{"formula": "ordered Ca₂Ir₂GaSi₀.₅Ge₀.₅", "sg": "I4mm", "xc": "DFT (PBEsol)", "heat of formation [eV atom⁻¹]": -0.68}
{"formula": "Ba3Ru2NiO9", "sg": "P-3m1", "case": "Ir substituting for Ru, 1 in 4", "xc": "PBEsol+SOC", "remark": "not the ground state", "DOS near E_F (about ±0.4 eV) [states/eV per atom]": 0.495, "net μ_spin per cell [Bohr magnetons]": 10.32, "maximum local spin moment [Bohr magnetons]": 1.638, "maximum on-site orbital magnetic moment (absolute value) [Bohr magnetons]": 0.143}
{"formula": "WAl₄", "sg": "Cm", "case": "Al-site In (site 2 of 7), 1-in-24 replacement", "xc": "r2SCAN+SOC", "DOS near E_F (about ±0.4 eV) [states/eV per atom]": 0.302}
{"formula": "SrCaNI", "sg": "R3̄m", "case": "(112̄0) surface, 5.8-Å-thick slab", "xc": "PBEsol+D3(BJ)", "ionization energy [eV]": 2.54}